The reaction GeCl4(g) → GeCl3* + Cl* (dissociative adsorption) at the two atoms of the upper terrace's last dimer (bare Si and bare Si) on otherwise H-passivated Si(001)-2×1 surface with rebonded SB steps (surface cell area 4.73 nm²) was studied in r2SCAN+rVV10, where its transition-state interatomic distance of the Ge–Si bond made in the reaction equals 3.25 Å, its transition-state interatomic distance of the Cl–Si bond made in the reaction equals 3.89 Å, its transition-state interatomic distance of the Ge–Cl bond broken in the reaction equals 2.15 Å and its lower bound on the TS imaginary frequency equals 96 cm⁻¹.